crystal & symmetry & case & theory & remark & result \\
\hline
Si$_{2}$ON$_{2}$ (disilicon dinitride oxide) & Cmc2$_{1}$ & sodium substitutional on silicon & r2SCAN & - & unpaired electron count at charge -2 1; unpaired electron count at charge -3 0.0 \\
tungstenite (tungsten disulphide) & P6$_{3}$/mmc & manganese substitutional on tungsten & r²SCAN+rVV10 & - & unpaired electron count at charge +1 0.0; unpaired electron count at charge 0 1; unpaired electron count at charge -1 2; unpaired electron count at charge -2 3; on-site magnetic moment of Mn in the 0 charge state, integrated over the PAW sphere 1.78 Bohr magnetons; on-site magnetic moment of Mn in the -1 charge state, integrated over the PAW sphere 2.12 Bohr magnetons \\
cuprite dicopper oxide & - & platinum substitutional on copper & r2SCAN & the spin is unsure & unpaired electron count at charge +1 0.0; unpaired electron count at charge 0 1; unpaired electron count at charge -1 0.0; on-site magnetic moment of Pt in the 0 charge state, integrated over the PAW sphere 0.23 Bohr magnetons \\
beta-Ga2O3 & C2/m & Pt on Ga's site, on the 4i site with 6 O neighbours at a mean 2.00 Å & r2SCAN & the spin is unsure & unpaired electron count at charge +2 1; unpaired electron count at charge +1 0.0; unpaired electron count at charge 0 1; on-site magnetic moment of Pt in the +2 charge state, integrated over the PAW sphere 0.27 Bohr magnetons \\
YAl3N4 & Cm & P on Al's site, an ordered alloy, on the 2a site with 4 N neighbours at a mean 1.96 Å & r2SCAN & - & unpaired electron count at charge +2 0.0; unpaired electron count at charge 0 0.0; unpaired electron count at charge -2 0.0; unpaired electron count at charge -3 1; on-site magnetic moment of P in the -3 charge state, integrated over the PAW sphere 0.28 Bohr magnetons \\
Al7BN8 & Cm & interstitial Cl, an ordered alloy & r2SCAN & the spin is unsure; a lower state may be missing & unpaired electron count at charge -1 0.0 \\
cubic calcium difluoride & - & tungsten in an interstitial position & r2SCAN & the spin is unsure; a lower state may be missing; the guest may have taken a host atom's site & unpaired electron count at charge +5 1; on-site magnetic moment of W in the +5 charge state, integrated over the PAW sphere 0.86 Bohr magnetons \\
wurtzite GaN & P63mc & Ta on Ga's site & r2SCAN & the spin is unsure & unpaired electron count at charge +2 0.0; unpaired electron count at charge +1 1 \\
hexagonal boron nitride & - & iridium substitutional on boron & r²SCAN+rVV10 & the spin is unsure & unpaired electron count at charge +2 0.0; unpaired electron count at charge +1 1; unpaired electron count at charge 0 0.0; unpaired electron count at charge -1 1; unpaired electron count at charge -3 1; on-site magnetic moment of Ir in the +1 charge state, integrated over the PAW sphere 0.51 Bohr magnetons \\
diamond cubic Si & Fd-3m & interstitial Mo & r2SCAN & the spin is unsure; a lower state may be missing & unpaired electron count at charge +1 1; unpaired electron count at charge 0 0.0; on-site magnetic moment of Mo in the +1 charge state, integrated over the PAW sphere 0.40 Bohr magnetons \\
α-aluminum trifluoride & R$\bar{3}$c & nickel in an interstitial position & r2SCAN & a lower state may be missing & unpaired electron count at charge +2 2; unpaired electron count at charge +1 1; unpaired electron count at charge 0 0.0; unpaired electron count at charge -1 1; unpaired electron count at charge -2 0.0; on-site magnetic moment of Ni in the +2 charge state, integrated over the PAW sphere 1.77 Bohr magnetons \\
rutile stannic oxide & P4$_{2}$/mnm & aluminum substitutional on tin & r2SCAN & - & unpaired electron count at charge +1 0.0; unpaired electron count at charge 0 1; unpaired electron count at charge -1 0.0; on-site magnetic moment of Al in the 0 charge state, integrated over the PAW sphere 0.00 Bohr magnetons \\
tetragonal stannous oxide & - & tantalum in an interstitial position & r²SCAN+rVV10 & the spin is unsure; a lower state may be missing & unpaired electron count at charge +2 1; unpaired electron count at charge 0 1; on-site magnetic moment of Ta in the +2 charge state, integrated over the PAW sphere 0.11 Bohr magnetons; on-site magnetic moment of Ta in the 0 charge state, integrated over the PAW sphere 0.14 Bohr magnetons \\
alpha-quartz SiO2 & P3221 & P on O's site & r2SCAN & a lower state may be missing & unpaired electron count at charge +5 0.0 \\
4H-SiC & P63mc & Li on Si's site, on the 2a site with 4 C neighbours at a mean 1.88 Å & r2SCAN & the spin is unsure & unpaired electron count at charge 0 3; unpaired electron count at charge -1 2; unpaired electron count at charge -2 1; unpaired electron count at charge -3 0.0; on-site magnetic moment of Li in the 0 charge state, integrated over the PAW sphere 0.11 Bohr magnetons; on-site magnetic moment of Li in the -1 charge state, integrated over the PAW sphere 0.06 Bohr magnetons \\
cristobalite-like germanium(IV) selenide & I$\bar{4}$2d & titanium substitutional on germanium & r²SCAN+rVV10 & the spin is unsure & unpaired electron count at charge 0 0.0; unpaired electron count at charge -1 1; unpaired electron count at charge -2 0.0; on-site magnetic moment of Ti in the -1 charge state, integrated over the PAW sphere 0.70 Bohr magnetons \\
wurtzite beryllia & P6$_{3}$mc & carbon substitutional on oxygen & r2SCAN & the spin is unsure & unpaired electron count at charge +6 0.0; unpaired electron count at charge +4 0.0; unpaired electron count at charge +3 1; unpaired electron count at charge +2 0.0; unpaired electron count at charge +1 3; unpaired electron count at charge 0 2 \\
ferroelectric LN & R3c & magnesium in an interstitial position & r2SCAN & a lower state may be missing; the guest may have taken a host atom's site & unpaired electron count at charge +2 0.0 \\
fluorite cerium(IV) oxide & - & copper in an interstitial position & r2SCAN & the spin is unsure; a lower state may be missing & unpaired electron count at charge +3 0.0; unpaired electron count at charge +2 1; unpaired electron count at charge +1 0.0; on-site magnetic moment of Cu in the +2 charge state, integrated over the PAW sphere 0.49 Bohr magnetons \\
2H-tungsten(IV) selenide & P6$_{3}$/mmc & chromium in an interstitial position & r²SCAN+rVV10 & a lower state may be missing & unpaired electron count at charge +2 4; unpaired electron count at charge +1 5; on-site magnetic moment of Cr in the +2 charge state, integrated over the PAW sphere 3.38 Bohr magnetons; on-site magnetic moment of Cr in the +1 charge state, integrated over the PAW sphere 3.71 Bohr magnetons \\
diamond-cubic germanium & Fd$\bar{3}$m & zinc in an interstitial position & r2SCAN & the spin is unsure; a lower state may be missing & unpaired electron count at charge +2 0.0; unpaired electron count at charge +1 1; unpaired electron count at charge 0 0.0; on-site magnetic moment of Zn in the +1 charge state, integrated over the PAW sphere 0.18 Bohr magnetons \\
α-Al2O3 & R-3c & S on O's site & r2SCAN & - & unpaired electron count at charge +4 0.0; unpaired electron count at charge +2 0.0; unpaired electron count at charge +1 1; unpaired electron count at charge 0 0.0; on-site magnetic moment of S in the +1 charge state, integrated over the PAW sphere 0.44 Bohr magnetons \\
2H-molybdenum(IV) sulfide & - & zirconium substitutional on molybdenum & r²SCAN+rVV10 & the spin is unsure & unpaired electron count at charge 0 0.0; unpaired electron count at charge -1 1; unpaired electron count at charge -2 0.0; on-site magnetic moment of Zr in the -1 charge state, integrated over the PAW sphere 0.06 Bohr magnetons \\
cubic indium(III) arsenide & F$\bar{4}$3m & nitrogen in an interstitial position & r²SCAN+rVV10 & the spin is unsure; a lower state may be missing & unpaired electron count at charge +1 2; unpaired electron count at charge 0 1; on-site magnetic moment of N in the +1 charge state, integrated over the PAW sphere 0.50 Bohr magnetons; on-site magnetic moment of N in the 0 charge state, integrated over the PAW sphere 0.11 Bohr magnetons \\
ordered Hf$_{0.5}$Zr$_{0.5}$O$_{2}$ & P$\bar{1}$ & zinc substitutional on zirconium, an ordered alloy & r2SCAN & - & unpaired electron count at charge 0 0.0; unpaired electron count at charge -1 1; unpaired electron count at charge -2 0.0 \\
zinc blende cadmium(II) telluride & F$\bar{4}$3m & copper substitutional on cadmium & r²SCAN+rVV10 & - & unpaired electron count at charge 0 1; unpaired electron count at charge -1 0.0 \\
HfO$_{2}$ (hafnium dioxide) & Pca2$_{1}$ & potassium substitutional on hafnium & r2SCAN & - & unpaired electron count at charge -1 0.0; unpaired electron count at charge -2 1; unpaired electron count at charge -3 0.0 \\
ScAl7N8 & Cm & Fe on Sc's site, an ordered alloy & r2SCAN & - & unpaired electron count at charge +3 2; unpaired electron count at charge +1 4; unpaired electron count at charge 0 5; unpaired electron count at charge -1 4; on-site magnetic moment of Fe in the +3 charge state, integrated over the PAW sphere 1.69 Bohr magnetons; on-site magnetic moment of Fe in the +1 charge state, integrated over the PAW sphere 3.30 Bohr magnetons \\
tetragonal barium titanium oxide & - & tungsten in an interstitial position & r2SCAN & the perfect host is probably unstable at 0 K; the spin is unsure; a lower state may be missing & unpaired electron count at charge +5 1 \\
m-zirconium oxide & - & nickel substitutional on zirconium & r2SCAN & - & unpaired electron count at charge +2 0.0; unpaired electron count at charge 0 0.0; unpaired electron count at charge -1 1; unpaired electron count at charge -2 2; unpaired electron count at charge -3 1; on-site magnetic moment of Ni in the -1 charge state, integrated over the PAW sphere 0.94 Bohr magnetons \\
ordered Ge$_{0.25}$Si$_{0.75}$ & P$\bar{4}$m2 & nickel substitutional on silicon, an ordered alloy, on the 1c site with 4 Si neighbours at a mean 2.36 Å & r2SCAN & - & unpaired electron count at charge 0 0.0; unpaired electron count at charge -1 1; on-site magnetic moment of Ni in the -1 charge state, integrated over the PAW sphere 0.32 Bohr magnetons \\
ordered Ga$_{0.125}$Al$_{0.875}$N & Cm & chromium substitutional on gallium, an ordered alloy & r2SCAN & - & unpaired electron count at charge +3 0.0; unpaired electron count at charge +2 1; unpaired electron count at charge +1 2; unpaired electron count at charge 0 3; unpaired electron count at charge -1 4; unpaired electron count at charge -2 5 \\